r²SCAN gives BeZnTe2 in I-42d a mean atomic volume of 25 Å³ per atom.
GGA-PBEsol predicts that ordered In0.75Ga0.25As in Amm2, No. 38 ((001) biaxial strain, ε = +1.5%) has a mean atomic volume of 29 Å³ per atom.